MgMoFe4 [F-43m, no. 216] was studied in r²SCAN with spin–orbit coupling, where its orbital moment μL of Mo for spins parallel to the a axis equals -0.005 μB and its orbital moment μL of Fe for spins parallel to the a axis equals 0.042 μB.
SrSnGe [P6_3/mmc, no. 194] was studied in DFT-r2SCAN, where its reflectance (λ = 450 nm) equals 50 %, its reflectance (λ = 550 nm) equals 46 %, its reflectance (λ = 633 nm) equals 47 % and its reflectance (λ = 650 nm) equals 46 %.